DFT results

Crystal  Space group  Case  Theory  Remark  Result  measured
tetragonal AuPdNi2  I-4m2, No. 119  -  PET-OMat-S (machine-learned potential)  -  bulk modulus 171 GPa  -
HT-clinoenstatite MgSiO3  -  -  LAK  -  calculated smallest direct gap 5.511 eV  MgSiO3 (enstatite, Pbca): band gap = 8.8 eV (300 K, normal-incidence specular reflectance)
SnPtS4  P3m1  -0.8% biaxial strain in the (0001) plane  DFT-LDA  -  mean electron mass 0.52 electron masses  -
2H-WSe2  P63/mmc  -  rVV10  -  lowest optical phonon at the zone centre (negative if imaginary) 20.92 cm⁻¹  -
KMnH3  Pm-3m  spins ferromagnetic  DFT (PBE)  -  largest spin moment on one atom 3.792 μB  -
tetragonal SnNb2CGe2  I-4m2, No. 119  -  PET-OMAD-S (machine-learned potential)  -  elastic constant C44 29.79 GPa; Poisson's ratio (Hill average) 0.372; longitudinal speed of sound in a polycrystal 3.917 km/s; transverse speed of sound in a polycrystal 1.767 km/s; elastic Debye temperature 218.8 K  -
orthorhombic SrHfMn2Ga10  Pmmm, No. 47  -  DFT-LDA  -  volume 16.5 Å³ per atom  -
rhombohedral Nb2WMo2  R-3m, No. 166  -  DFT-LDA  doubtful: it includes the strain energy of another functional's geometry  energy of formation -0.07 eV per atom  -
trigonal WMoSe2Te2  P3m1, No. 156  -  rev-vdW-DF2  -  hole mass (harmonic mean over directions) 1.146 m_e  -
NaBiTi2O6  P4mm  -  HSE06 hybrid DFT  -  calculated band gap 3.79 eV  Na0.5Bi0.5TiO3 (alloy, R3c): optical gap = 3.03 eV (ceramic, direct-gap Tauc extrapolation, UV-visible Tauc plot)
trigonal SnSi5C6  P3m1, No. 156  at 6 GPa  GFN1-xTB (tight binding)  -  hole mass (harmonic mean over directions) 1.238 m_e  -
Ba2ScTaO6  P4/mmm  -  PET-OMat-S (machine-learned potential)  without LO-TO splitting  top optical phonon 719 cm⁻¹  -
trigonal PbMg2SSe2  P-3m1, No. 164  -  DFT (PBE)  -  volume 22.8 Å³ per atom  -
tetragonal CdZrO2Br2  P4mm, No. 99  at 4 GPa  PBE+D3(BJ)  -  volume 17.4 Å³ per atom  -
cubic MgPb3  Pm-3m, No. 221  with the lattice vectors of MgIn3  DFT (PBEsol)  -  mean distance to the nearest neighbour 3.232 Å; mean distance from the Pb site to its 12 nearest neighbours 3.232 Å  -
monoclinic ordered Ca0.5Ba0.5O2  P2_1/c, No. 14  -  r2SCAN+D4  -  volume 15.0 Å³ per atom  -